Q: What does rev-vdW-DF2 give for In6SSe3Te2 (P3m1)?
A: The mean atomic volume is 31.2 Å³ per atom.

Q: What does DFT-PBEsol give for Bi2ClInSe4 (C2/m)?
A: The wavenumber of the lowest-lying optical phonon at the Brillouin zone centre (negative if imaginary) is 33.87 cm-1.

Task: estimate the DFT-r2SCAN result for Fe2Hf3Se4Ti3Zr6 (P31m) (at 1.5 GPa).
Answer: mean atomic volume 18.1 Å³ per atom

Q: What does DFT-r2SCAN give for Ge3Si2C (Cm) (-2% biaxial strain in the (001) plane)?
A: The DOS near EF (about ±0.2 eV) is 0.079 states/eV per atom, the E_strain is 10.34 meV/atom and the half-trace of the in-plane stress tensor (compression negative) is -4.665 GPa.

Task: estimate the r2SCAN+D3(BJ) result for Pt5S8Se2 (P-3m1).
Answer: computed band gap Eg 0.55 eV

Q: What does DFT-r2SCAN give for InSbTe2 (P4/mmm)?
A: The energy difference ΔE with respect to the R-3m ordered configuration is 1.047 meV/atom.

Task: estimate the DFT-r2SCAN result for ScPTe (P4/nmm).
Answer: formation energy per atom -1.10 eV per atom

Task: estimate the HISS+SOC result for La4PdAg3 (Pmm2) (-1.5% biaxial strain in the (001) plane).
Answer: mean atomic volume 28.4 Å³ per atom

Q: What does DFT-PBEsol give for AsBa2Cu2F2Sb (P4mm)?
A: The mean atomic volume is 21.1 Å³ per atom.

Task: estimate the DFT-PBEsol result for Co12PdRu3 intermetallic (P-6m2).
Answer: total magnetic moment per atom 1.09 μ_B/atom

Q: What does DFT-PBEsol give for C7Si4Ti3 (R3m) (+2.4% biaxial strain in the (0001) plane) (remark: doubtful)?
A: The average electron effective mass is 0.83 m_0.

Task: estimate the DFT (LDA) result for AsCsNa2Se4 (I-42m).
Answer: mean atomic volume 29.6 Å³ per atom

Q: What does PBEsol+U+SOC give for half-Heusler BiErNi?
A: The total magnetic moment per atom is 0.95 μ_B/atom.

Q: What does OFR2 give for CsHI2 (I4/mcm)?
A: The directionally averaged hole effective mass (harmonic mean) is 0.895 m_0.

Task: estimate the PET-OMat-S (machine-learned potential) result for lead tin magnesium selenide (Pb2SnMg2Se5) (I4mm).
Answer: mean atomic volume 26.6 Å³ per atom

Task: estimate the DFT-r2SCAN result for FeSi-type chromium monosilicide (+3% biaxial strain in the (111) plane, other dimensions held) (remark: doubtful: the average over energy may be far from the value at the Fermi level itself, and can even change the other way).
Answer: DOS near EF (about ±0.2 eV) 1.049 states/eV per atom